Computed values

| Compound | Symmetry | System | Method | Lowest Γ-point phonon frequency excluding acoustic modes (imaginary reported as negative) [cm-1] |
|---|---|---|---|---|
| Al4In3P4As3 | R3m, No. 160 | at 2 GPa | DFT (PBEsol) | 31.42 |